First-principles data

orthorhombic Rb2NbCl3F (No. 71) / SCAN+rVV10 (remark: doubtful: it includes the strain energy of another functional's geometry) / formation energy: -1.89 eV per atom
cubic MoSe2 (No. 205) / PBEsol / formation energy: -0.16 eV per atom; vs measured: MoSe2 (P63/mmc): formation enthalpy = -234.4 kJ/mol (298 K, fluorine combustion calorimetry)
orthorhombic Rb3Li2I5 (No. 71) / r2SCAN / formation energy: -1.69 eV per atom
hexagonal V4AlC2P (No. 187) / r²SCAN+D3(BJ)-ATM / formation energy: -0.72 eV per atom
trigonal Li2SiF6 (No. 162) / LDA (remark: doubtful: it includes the strain energy of another functional's geometry) / formation energy: -3.37 eV per atom; vs measured: Li2SiF6 (P321): formation enthalpy = -704.4 kcal/mol, or -3.394 eV/atom (298 K)
monoclinic K2CN2 (No. 12) / SCAN+rVV10 / formation energy: -0.67 eV per atom
α-Mg2C3 / PBEsol / formation energy: 0.18 eV per atom; vs measured: formation enthalpy = 79.5 kJ/mol (298 K)
cubic ScPdPtSn (No. 216) / LDA (remark: doubtful: it includes the strain energy of another functional's geometry) / formation energy: -0.93 eV per atom
monoclinic AgIn2Sb (No. 8) / LDA (remark: doubtful: it includes the strain energy of another functional's geometry) / formation energy: 0.08 eV per atom
trigonal Hf2SSe2Te (No. 156) / r²SCAN+D3(BJ) / formation energy: -1.48 eV per atom
PdNi2AgIn2 (Cmmm) / MACE-MPA-0 (machine-learned potential) / formation energy: -0.06 eV per atom
rhombohedral GaAl3N3As (No. 160) / HSE06 (remark: doubtful: it includes the strain energy of another functional's geometry) / formation energy: -0.70 eV per atom
monoclinic NbSb4 (No. 15) / PET-OMat-S (machine-learned potential) / formation energy: 0.06 eV per atom
tetragonal Rh4PtAl5 (No. 123) / PET-MAD-S 1.6 (machine-learned potential) / formation energy: -1.13 eV per atom
2H-YCuO2 (P63/mmc) / MACE-MPA-0 (machine-learned potential) / formation energy: -2.51 eV per atom
tetragonal MgCoGa (No. 107) / HSE06 (remark: doubtful) / formation energy: -0.18 eV per atom
tetragonal Ga4AlP4As (No. 119) / r2SCAN / formation energy: -0.55 eV per atom
tetragonal Ba3Eu3Ca2Mg4 (No. 139) / PBEsol (remark: not the ground state) / formation energy: -0.02 eV per atom
YNi4Si (Cmmm) / HSE06 / formation energy: -0.59 eV per atom
trigonal Cs2NaIrCl6 (No. 164) / PET-OMAD-S (machine-learned potential) / formation energy: -1.46 eV per atom
Au2Si (Fm-3m) / r2SCAN / formation energy: 0.04 eV per atom
tetragonal HfZrTa2Si2 (No. 107) / MS0 (remark: doubtful: it includes the strain energy of another functional's geometry) / formation energy: -0.60 eV per atom
HfZr3Sb2 (P1) / optB88-vdW (remark: doubtful: it includes the strain energy of another functional's geometry) / formation energy: -0.57 eV per atom
tetragonal Ru2W2CN (No. 119) / PBEsol / formation energy: 0.16 eV per atom
rhombohedral CaNiCu2 (No. 160) / RPA@r²SCAN / formation energy: -0.05 eV per atom
orthorhombic Sr2CuNi2 (No. 71) / r2SCAN / formation energy: 0.03 eV per atom
hexagonal Ca3N2 (No. 194) / PBEsol+D3(BJ) / formation energy: -0.89 eV per atom; vs measured: Ca3N2 (Ia-3): formation enthalpy = -431 kJ/mol (single crystal, 298 K)
tetragonal MoAgZn2 (No. 123) / PBEsol / formation energy: 0.03 eV per atom
hexagonal Mg4Pt2InAl (No. 187) / PBEsol / formation energy: -0.60 eV per atom
tetragonal HfNbAg (No. 129) / PET-OMat-S (machine-learned potential) / formation energy: -0.09 eV per atom
hexagonal CaCu2Ga3 (No. 191) / r²SCAN+SOC / formation energy: -0.35 eV per atom
orthorhombic ZrV2C2 (No. 71) / r2SCAN / formation energy: -0.79 eV per atom